amorphous ternary oxide containing indium and gallium in a mole ratio of 3 to 1, O vacancy holding one H (charge 0; as H on metal; the missing O was bonded to 2 In and 2 Ga; nearest metals Ga at 2.0 Å, In at 2.3 Å, Ga at 2.4 Å, In at 2.4 Å and Ga at 3.4 Å)
functional: HSE06 on r2SCAN geometries
remark: not checked against measurements; a learned potential made the glass; it may ionize in a larger cell; this form is never the stable one in HSE06
standard deviation of the whole ESR pattern from In, Ga and H hyperfine splittings: 432.8 mT
standard deviation of the whole ESR pattern from In, Ga and H hyperfine splittings (without the nucleus that adds most): 142.5 mT
participation ratio of the spin (as a share of a cell of about 180 atoms): 0.033